{"compound": "Sc2Te3", "space_group": "R-3", "method": "HSE06 with spin–orbit coupling", "intrinsic a-axis conductivity per unit relaxation time (σa/τ) at T = 300 K [×10¹⁸ per Ω m s]": 0.00010, "intrinsic a-axis conductivity per unit relaxation time (σa/τ) at T = 600 K [×10¹⁸ per Ω m s]": 0.058, "intrinsic a-axis conductivity per unit relaxation time (σa/τ) at T = 900 K [×10¹⁸ per Ω m s]": 0.56, "intrinsic c-axis conductivity normalised by the relaxation time τ at 300 K [×10¹⁸ per Ω m s]": 5.2e-05, "intrinsic c-axis conductivity normalised by the relaxation time τ at 600 K [×10¹⁸ per Ω m s]": 0.036, "intrinsic c-axis conductivity normalised by the relaxation time τ at 900 K [×10¹⁸ per Ω m s]": 0.38}
{"compound": "Ag3Sn2Si3P6", "space_group": "I-43m", "method": "HSE06 with spin–orbit coupling", "σ/τ (undoped, 300 K) [×10¹⁸ per Ω m s]": 0.00080, "σ/τ (undoped, 600 K) [×10¹⁸ per Ω m s]": 0.19, "σ/τ (undoped, 900 K) [×10¹⁸ per Ω m s]": 1.3}
{"compound": "Rb6AlSb3", "space_group": "P21/m", "method": "HSE06 with spin–orbit coupling", "σ/τ (undoped, 600 K) [×10¹⁸ per Ω m s]": 0.00085, "σ/τ (undoped, 900 K) [×10¹⁸ per Ω m s]": 0.026}
{"compound": "InTeBr", "space_group": "P21/c", "method": "r²SCAN with spin–orbit coupling", "intrinsic σ/τ along the most conductive axis at 900 K [×10¹⁸ per Ω m s]": 3.9e-05, "σ/τ (no doping, second principal direction, T = 900 K) [×10¹⁸ per Ω m s]": 3e-05, "σ3/τ (undoped, 900 K) [×10¹⁸ per Ω m s]": 2.8e-05}
{"compound": "BaAsF", "space_group": "Cmcm", "method": "r²SCAN with spin–orbit coupling", "remark": "The undoped crystal's own electrons and holes change the coefficient by 10 μV/K or more up to 10²⁰ per cm³ at 300 K, up to 10²¹ at 600 K and up to 10²¹ at 900 K, and the second set's often at heavier doping and lower temperature too. Those values, of which some even have their sign reversed, hang on the overlap, and on giving electrons and holes the same relaxation time. r2SCAN can close a real gap. HSE06 gives these bands no gap", "intrinsic c-axis conductivity normalised by the relaxation time τ at 300 K [×10¹⁸ per Ω m s]": 560, "intrinsic c-axis conductivity normalised by the relaxation time τ at 600 K [×10¹⁸ per Ω m s]": 580, "intrinsic c-axis conductivity normalised by the relaxation time τ at 900 K [×10¹⁸ per Ω m s]": 570}
{"compound": "Ru4Al3B2", "space_group": "P4/mmm", "method": "HSE06 with spin–orbit coupling", "σ/τ (undoped, 300 K) [×10¹⁸ per Ω m s]": 220, "σ/τ (undoped, 600 K) [×10¹⁸ per Ω m s]": 220, "σ/τ (undoped, 900 K) [×10¹⁸ per Ω m s]": 220}
{"compound": "AlSnSe", "space_group": "R-3m", "method": "HSE06 with spin–orbit coupling", "intrinsic a-axis conductivity per unit relaxation time (σa/τ) at T = 300 K [×10¹⁸ per Ω m s]": 51, "intrinsic a-axis conductivity per unit relaxation time (σa/τ) at T = 600 K [×10¹⁸ per Ω m s]": 68, "intrinsic a-axis conductivity per unit relaxation time (σa/τ) at T = 900 K [×10¹⁸ per Ω m s]": 80, "intrinsic c-axis conductivity normalised by the relaxation time τ at 300 K [×10¹⁸ per Ω m s]": 8.7, "intrinsic c-axis conductivity normalised by the relaxation time τ at 600 K [×10¹⁸ per Ω m s]": 9.6, "intrinsic c-axis conductivity normalised by the relaxation time τ at 900 K [×10¹⁸ per Ω m s]": 10}
{"compound": "PdPS", "space_group": "Pbcn", "method": "r²SCAN with spin–orbit coupling", "remark": "The undoped crystal's own electrons and holes change the coefficient by 10 μV/K or more up to 10¹⁹ per cm³ at 900 K, and the second set's often at heavier doping and lower temperature too. Those values, of which some even have their sign reversed, hang on the gap, and on giving electrons and holes the same relaxation time. r2SCAN usually makes a gap too narrow. HSE06 gives these bands a gap of 1.80 eV", "intrinsic a-axis conductivity per unit relaxation time (σa/τ) at T = 600 K [×10¹⁸ per Ω m s]": 0.00065, "intrinsic a-axis conductivity per unit relaxation time (σa/τ) at T = 900 K [×10¹⁸ per Ω m s]": 0.026, "ratio of b-axis electrical conductivity to relaxation time at 600 K without doping [×10¹⁸ per Ω m s]": 0.0010, "ratio of b-axis electrical conductivity to relaxation time at 900 K without doping [×10¹⁸ per Ω m s]": 0.045, "intrinsic c-axis conductivity normalised by the relaxation time τ at 600 K [×10¹⁸ per Ω m s]": 0.0015, "intrinsic c-axis conductivity normalised by the relaxation time τ at 900 K [×10¹⁸ per Ω m s]": 0.063}